{"compound": "InSiS3", "space_group": "P1", "method": "r2SCAN+rVV10, with faces that a learned potential relaxed and DFT didn't", "E_f (5 nm NP, from slabs relaxed by MLIP, not DFT) [eV atom⁻¹]": -0.598}